Q: What does DFT-LDA give for the (0001) AgCu3O2 surface [#166] (t_film = 6.2 Å) (remark: doubtful: it includes the strain energy of another functional's geometry)?
A: The γ_surf is 0.49 J/m^2.

Task: estimate the PET-MAD-S 1.6 (machine-learned potential) result for the (100) ordered Zr0.5Ti0.5Sn surface [#31] (t_film = 8.5 Å).
Answer: γ_surf 1.24 J/m^2